DFT results

HSE06-D3(BJ)//r2SCAN+rVV10 gives tetrakis(ethylmethylamido)hafnium adsorbed on a full inhibitor layer of butylphosphonic acid (bound by BuPO3H2 + OH* → PC4H10O3* + H2O; 3.4 per nm²) on a-SiO2 (4.1 OH/nm²) (lateral cell area: 1.45 nm²) (remark: not checked against measurements; one patch of a glass that a learned potential made; the slab has a lower form) a molecular adsorption energy (negative if bound) of -1.01 eV.
r2SCAN gives an In atom (bonded to 5 O; 3.79 Å from the defect) at an O vacancy holding one H (charge +1; as H on metal; the missing O was bonded to 1 In and 3 Zn; nearest metals Zn at 2.0 Å, In at 2.1 Å, Zn at 2.4 Å, Zn at 2.5 Å and Zn at 3.4 Å) in amorphous In-Ga-Zn oxide (In:Ga:Zn = 3:1:2) (remark: such values missed their lab check, which had only other elements; a learned potential made the glass) a nuclear quadrupole interaction constant C_Q(¹¹⁵In) of 166 MHz and an asymmetry parameter η of the electric field gradient tensor of 0.56.
HSE06 on r2SCAN+rVV10 geometries predicts that a slab model of the antipolar orthorhombic Pbca HfO2 (100) surface (free-standing, 6 cation layers) (indexed with a = 10.0 Å, b = 5.2 Å, c = 5.0 Å, coverage of 2 HCl per 26 Å² on each surface) (remark: this method missed its lab check; sensitive to the arrangement of H; the k-mesh can miss a band edge) has a mean bulk-based ionization potential (IP) of the top and bottom surfaces of 9.66 eV.
HISS gives a Si dangling bond back-bonded to three N atoms near the interface of Si3N4 on the polar faces of GaN (1.0 Å into the amorphous Si3N4 from interface 2, the N face, (000-1), of GaN against Si3N4, total charge 0, reaction: Si-H + H2O → Si-OH + H2) (remark: one path at one site in one model; not checked against measurements) an EIS − [E(neutral passivated site) + E(H2O, gas)] of -0.07 eV, an E(TS) w.r.t. isolated passivated site (q = 0) + gas-phase H2O of 1.97 eV and a final-state energy relative to the isolated neutral passivated site and gas-phase H2O of 0.29 eV.
ωB97M-V//ωB97X-D3(BJ) predicts that the gas-phase insertion pathway from SiCl4 + SiCl2 to Si2Cl6 has a ratio of the Eckart tunneling-corrected to the uncorrected rate constant for the highest TS at 100 °C of 1, a ratio of the Eckart tunneling-corrected to the uncorrected rate constant for the highest TS at 200 °C of 1, a ratio of the Eckart tunneling-corrected to the uncorrected rate constant for the highest TS at 300 °C of 1 and a ratio of the Eckart tunneling-corrected to the uncorrected rate constant for the highest TS at 400 °C of 1.
B3LYP-D4/C-PCM predicts that the first transition state in the aqueous cleavage of the Ge-H bond of Ge(GeH3)(OH)2-H (a cluster model of germanium) by HF2⁻ (3 further explicit waters, etchant at 1 mol/L, associative path; at this point: Ge-F forms) has a d(Ge–H) for the bond to the leaving group of 1.540 Å, an imaginary frequency magnitude of 54 cm^-1, a d(Ge–F) of the forming bond of 2.618 Å and a forming bond–leaving group bond angle of 82 degrees.
r2SCAN+rVV10 + transition-state theory with a kT/h prefactor predicts that trivalent Si center back-bonded to two N atoms and one O atom near the Si(001)/Si4O5N2 interface (4.1 Å into the amorphous Si4O5N2 from interface 1, total charge 0, reaction: Si-H + H2O → Si-OH + H2) (remark: one path at one site in one model; an end point may not be fully relaxed; more than one step, with one saddle converged; not checked against measurements) has a decadic logarithm of the ZPVE-corrected rate constant of the reverse reaction in s⁻¹ at 125 °C of -14.3 and a decadic logarithm of the ZPVE-corrected rate constant of the reverse reaction in s⁻¹ at 400 °C of -3.0.
r2SCAN+rVV10 predicts that one NO molecule in hydrogenated amorphous silicon carbonitride (a-SiCN:H, 39 at.% H, Si36N22C28H54 cell) (deepest energy well in a single cell, centered 2.31 Å from the closest atom of the undisturbed matrix, with a closest contact of 2.27 Å between N and H) (remark: not checked against measurements; the glass is a bond-switching model; the search can miss sites where the gas takes an electron or reacts) has an energy of solution from the gas phase (negative if energetically favourable) of -0.28 eV and a ZPE correction to the solution energy of 0.03 eV.